Formula; Symmetry; Case; Functional; Remark; Isotropic hyperfine coupling constant of ⁶⁷Zn [MHz]; ⁶⁷Zn anisotropic hyperfine constant b (A∥ = a + 2b) [MHz]
monoclinic InGaZnO4; P2/m; cobalt atom occupying a gallium lattice site (CoGa), Ga and Zn ordered in rows, charge +1, spin 3/2, about Cs symmetry, nucleus: Zn with 4 O at 1.97 to 2.01 Å, 3.36 Å from the atom with the most spin, mean of 2 alike; PBEsol on HSE06 geometries; "the ground state is unsure; the isotropic part lacks core polarization"; 1.94; 0.66
wurtzite ZnO; -; copper atom occupying a zinc lattice site (CuZn), charge +1, spin 1, about C1 symmetry, nucleus: Zn with 4 O at 1.95 to 2.04 Å, 3.21 Å from the atom with the most spin, mean of 3 alike; DD-PBE0 on HSE06 geometries; the isotropic part lacks core polarization; -3.33; -0.38